Simulation summary

HSEsol+SOC predicts that tetragonal Al2CdZr in P4/mmm, tetragonal has an elastic Debye temperature of 446.9 K. PBEsol gives hexagonal Sn3YN4 in P6_3/mmc, hexagonal an energy of formation of -0.15 eV per atom. r²SCAN predicts that monoclinic Zn4Au2Sc3 in C2/m, monoclinic has an energy of formation of -0.59 eV per atom. BEEF-vdW predicts that orthorhombic FeUS3 in Cmcm, orthorhombic has a net moment of 0.40 μB per atom. PBEsol gives tetragonal Al2RhNiAg2 in P4mm, tetragonal (5 GPa) a density of states within about 0.4 eV of the Fermi level of 0.582 states/eV per atom. r2SCAN+D3(BJ) predicts that orthorhombic gallium monosulfide in Cmcm, orthorhombic (remark: doubtful) has a mean electron mass of 0.55 electron masses. LDA predicts that Ga4Al3P2As5 in Imm2 has a mean electron mass of 0.10 electron masses. r²SCAN predicts that cubic molybdenum(IV) oxide in Pa-3, cubic has a density of states within about 0.4 eV of the Fermi level of 0.232 states/eV per atom, a spin polarisation near the Fermi level of 96.88 % and a largest spin moment on one atom of 1.893 μB. SCAN+rVV10 predicts that hexagonal K6AsBi in P-6m2, hexagonal ((10-10) biaxial strain, ε = +1%) has a volume of 40.9 Å³ per atom. r2SCAN-L predicts that tetragonal Al5Zn3Sr2 in P-4m2, tetragonal ((110) biaxial strain, ε = -1.5%) (remark: doubtful) has a density of states within about 0.2 eV of the Fermi level of 0.339 states/eV per atom. PBEsol predicts that ScNi7O12 in Im-3 (remark: doubtful) has an energy of formation of -1.16 eV per atom. AM05 gives monoclinic V2ZrTe4 in C2/m, monoclinic a net moment of 0.00 μB per atom.